Simulation summary

AuBiTe₄ (gold bismuth telluride) (space group P2/m, no. 10) by PET-MAD-S 1.6 (machine-learned potential) -> lowest optical phonon at the zone centre (negative if imaginary) 30.04 cm⁻¹
Si-I by GFN1-xTB (tight binding) -> bulk modulus 84 GPa; vs experimental value: bulk modulus = 100 GPa (cubic)
CoCuGe₂ (cobalt copper germanide) (space group Pmn2₁, no. 31), Pd-for-Co substitution, 12.5% Pd by DFT-PBE -> density of states within about 0.4 eV of the Fermi level 0.423 states/eV per atom
HfO₂ (hafnium oxide) (space group Pca2₁, no. 29), (100) slab, 5.2 Å film by HSE06@PBE -> electron affinity 2.73 eV; vs experimental value: HfO2 (phase not stated): electron affinity = 2.7 eV
MnCoB₄ (manganese cobalt boride) (space group Pmm2, no. 25), (110) slab, 9.4 Å film by RPBE (remark: doubtful: it includes the strain energy of another functional's geometry) -> surface energy 2.17 J/m2
Cd3ZnSe4 (space group Cm), (010) surface, 8.4 Å film by HSE06@PBE -> electron affinity 3.92 eV
rock salt SrTe, neutral Sr vacancy, 32-atom cell by DFT-PBE (remark: doubtful) -> net spin moment of the cell 0.241 μB, largest spin moment on one atom 0.017 μB
(112̄0)-oriented InBNP surface (space group R3m, no. 160), 10.2 Å film by DFT-PBEsol (remark: doubtful: it includes the strain energy of another functional's geometry) -> surface energy 1.03 J/m2
ZrTiVN3 (space group P3m1) by DFT (LDA) -> density of states within about 0.4 eV of the Fermi level 0.517 states/eV per atom
BeO (beryllium oxide) (space group P4₂/mnm, no. 136), (001) slab, 6.7 Å film by DFT-PBEsol -> ionization energy 6.93 eV
PtNiGe2 (space group Pmc21), (110) surface, 12.4 Å film by DFT-r2SCAN -> computed band gap 0.00 eV
CaAl2Si2 (space group P-3m1), (11-20) surface, 8.3 Å film by DFT-PBEsol -> ionization energy 3.92 eV